According to r2SCAN, ErNiGeSi2 [Cmmm] (remark: 4f moments left out) has a total magnetic moment per atom of 0.00 μB per atom.
At the PBEsol level, tantalum niobium oxide (TaNb2O6) [P42/mnm] shows a bulk modulus B_0 of 244 GPa.
At the r2SCAN level, barium gadolinium selenide (BaGd2Se6) [Immm] shows a volumetric mass density of 5.99 g/cc, a decomposition energy ΔE_d (compound minus competing phases) of 46 meV per atom and a cohesive energy of 4.53 eV/atom.
According to HSE06, hafnium molybdenum oxide (HfMoO4) [Cmmm] has a calculated VBM–CBM gap of 1.10 eV.